First-principles data

| compound | symmetry | case | functional | remark | total magnetic moment per atom [μB per atom] |
|---|---|---|---|---|---|
| PrCd2 | P6/mmm | - | LDA (VWN) | - | 0.87 |
| NiNbSi2 (100) | P4/nmm | thickness t = 8.9 Å | DFT-HSE06 | - | 0.22 |
| CuMgNaF6 (11-20) | P312 | thickness t = 5.1 Å | HISS | doubtful: the run may have ended in a false, metastable or unconverged electronic or spin state | 0.00 |
| Pd2Co (001) | C2/m | thickness t = 5.9 Å | DFT-HSE06 | doubtful: the cells may be in different spin or electronic states, so their differences needn't come from the stated change | 0.94 |
| Ti2VSe6 | C2/m | - | r²SCAN+D3(BJ) | - | 0.15 |
| Ru2LaSb2 | - | (101) film, roughly 8 angstroms thick, using the ordered phase's crystallographic axes, outermost antimony atoms replaced by arsenic | DFT-PBEsol | - | 0.11 |
| Cu2LaF6 (010) | C2/m | thickness t = 4.1 Å | HISS | - | 0.11 |
| Ni3Fe2Mn | P4/mmm | - | DFT-HSE06 | - | 1.93 |
| InNiCoHf (110) | F-43m | thickness t = 6.6 Å | HSEsol | - | 0.29 |
| rock-salt USb | - | - | DFT-r2SCAN | - | 1.44 |
| Cr4AlTe8 | F-43m | (001) surface, 11.1 Å film | DFT-HSE06 | - | 0.86 |
| TiHfU2Cs2Te10 | P2/m | - | DFT-HSE06 | - | 0.26 |
| V3Co7 | C2/m | (100) surface, 6.2 Å film | r²SCAN+rVV10 | doubtful | 0.30 |
| Fe2CsSe3 (110) | Cmcm | thickness t = 22.1 Å | DFT-r2SCAN | - | 0.83 |
| L12 Al3Tm | - | - | DFT-PBEsol | - | 0.31 |
| Sn3V2S10 | C2/m | sheet, 1 ML | r²SCAN+D3(BJ) | - | 0.13 |